Computed values

r2SCAN+rVV10 run on AsNi2Se3 (P-3m1) finished: mean Bader effective charge QB of Ni = 0.36 e, mean Bader effective charge QB of As = 0.07 e, mean Bader effective charge QB of Se = -0.27 e
r2SCAN+U run on K3Ca2VF9 (P-3m1) finished: volume per atom = 16 Å³ per atom
r2SCAN run on Ni2Ti13 (P-1) finished: 3d orbital population per Ti atom (occupied states) = 3.0, barycentre of the filled part of the Ti 3d band referenced to the Fermi energy = -1.38 eV, 3d orbital population per Ni atom (occupied states) = 8.8, barycentre of the filled part of the Ni 3d band referenced to the Fermi energy = -2.69 eV
r2SCAN+rVV10 run on chalcopyrite InLiSe2 finished: magnitude of e²qQ/h at the In site = 2.76 MHz, highest-frequency In NQR line = 0.460 MHz, electric field gradient Vzz at Se = -23.3 ×10²¹ V/m², selenium electric field gradient (EFG) asymmetry parameter = 0.65